We ran r2SCAN meta-GGA on Ba₃Zn₂In₂Ge₄ (space group P-3m1, #164) and found that its Re(ε) at 633 nm is 6.1 and its imaginary part of the dielectric function at 633 nm is 16.
When Li2PdCl5 (space group Cmcm) is calculated with r2SCAN+rVV10, the Re(ε) at 633 nm is 5.1 and the imaginary part of the dielectric function at 633 nm is 2.0.
We ran r2SCAN meta-GGA on GdCoC (space group P4₂/mmc, #131) and found that its Re(ε) at 633 nm is 3.6 and its imaginary part of the dielectric function at 633 nm is 18.
We ran r2SCAN meta-GGA on Y₃MgIr₂ (space group P4/mmm, #123) and found that its Re(ε) at 633 nm is -3.4 and its imaginary part of the dielectric function at 633 nm is 9.9.